r2SCAN run on GaBAs2 in R3m, no. 160 finished: enthalpy of formation = -0.07 eV per atom
rSCAN run on ZrSnSi6C4Ge4 in Amm2, no. 38 (remark: doubtful: it includes the strain energy of another functional's geometry) finished: enthalpy of formation = 0.22 eV per atom
MACE-MPA-0 (machine-learned potential) run on Fe3Co3Pd2 in P4mm, no. 99 finished: enthalpy of formation = -0.03 eV per atom
RPA@r2SCAN run on Sc2PAs in R-3m finished: enthalpy of formation = -1.55 eV per atom
OFR2 run on Ti4MoWNi2 in P4/mmm, no. 123 finished: enthalpy of formation = -0.24 eV per atom
MS-PBEl run on Mn2CrB6 in P6/mmm, no. 191 (remark: doubtful: it includes the strain energy of another functional's geometry) finished: enthalpy of formation = -0.27 eV per atom
HSE06 run on ZnCdAs8 in P-1, no. 2 (remark: doubtful: it includes the strain energy of another functional's geometry) finished: enthalpy of formation = -0.07 eV per atom
r2SCAN run on Si3Ge5 in R3m, no. 160 finished: enthalpy of formation = 0.01 eV per atom
PBEsol run on Ga3AlPBi3 in Pmm2 finished: enthalpy of formation = 0.00 eV per atom
r2SCAN+SOC run on AgTeS2 in Pmn2_1, no. 31 (remark: doubtful: it includes the strain energy of another functional's geometry) finished: enthalpy of formation = -0.03 eV per atom
SevenNet-l3i5 (machine-learned potential) run on PtPd15 in P-6m2, no. 187 finished: enthalpy of formation = 0.00 eV per atom
r2SCAN+rVV10 run on HgGaBr4 in P-1, no. 2 finished: enthalpy of formation = -1.00 eV per atom
MACE-MPA-0 (machine-learned potential) run on CuAgSe3 in C2, no. 5 finished: enthalpy of formation = 0.00 eV per atom
r2SCAN run on RuCo3Cu in R3m, no. 160 (remark: doubtful: it includes the strain energy of another functional's geometry) finished: enthalpy of formation = 0.16 eV per atom
PBEsol run on Sc5In4Ga in P4/mmm, no. 123 finished: enthalpy of formation = -0.52 eV per atom
PBEsol run on Hf5Ni3 in P4/mmm, no. 123 finished: enthalpy of formation = -0.34 eV per atom
MACE-MPA-0 (machine-learned potential) run on Sc3Te4 in I-43d finished: enthalpy of formation = -1.09 eV per atom
HSE06 run on TiTaRh5Pt in Pmm2, no. 25 finished: enthalpy of formation = -0.86 eV per atom
optB88-vdW run on Sn6GeSi5 in P3m1 (remark: doubtful: it includes the strain energy of another functional's geometry) finished: enthalpy of formation = 0.17 eV per atom
r2SCAN+rVV10 run on Nb3WSi2C6 in P3m1, no. 156 (remark: doubtful: it includes the strain energy of another functional's geometry) finished: enthalpy of formation = 0.10 eV per atom
r2SCAN+rVV10 run on Mo2ZrSnS8 in P2/m, no. 10 finished: enthalpy of formation = -0.92 eV per atom
HSE06 run on Sc4Si5Ge3 in Cm, no. 8 finished: enthalpy of formation = -0.53 eV per atom
r2SCAN run on PbSnTe2 in Pmmm, no. 47 finished: enthalpy of formation = -0.38 eV per atom
MACE-MPA-0 (machine-learned potential) run on HfZrFe7 in Cm, no. 8 finished: enthalpy of formation = -0.17 eV per atom
r2SCAN+SOC run on Pb2Sn2Se3Te in Amm2, no. 38 (remark: doubtful: it includes the strain energy of another functional's geometry) finished: enthalpy of formation = -0.43 eV per atom
vdW-DF3-opt1 run on Hf2MoSe3Te3 in P3m1, no. 156 finished: enthalpy of formation = -0.82 eV per atom
PBEsol run on In3GaTe2S2 in F222, no. 22 finished: enthalpy of formation = -0.27 eV per atom
TPSS run on AgSn in Pm-3m, no. 221 finished: enthalpy of formation = 0.04 eV per atom
HSE06 run on Nb2Mo5 in C2/m, no. 12 finished: enthalpy of formation = -0.11 eV per atom
PET-OMat-S (machine-learned potential) run on CoPt4Zn in P4/mmm, no. 123 finished: enthalpy of formation = -0.25 eV per atom
MACE-MPA-0 (machine-learned potential) run on Ag3In2 in C2/m, no. 12 finished: enthalpy of formation = 0.03 eV per atom
HSE06 run on Mg7CuO8 in P4/mmm finished: enthalpy of formation = -2.51 eV per atom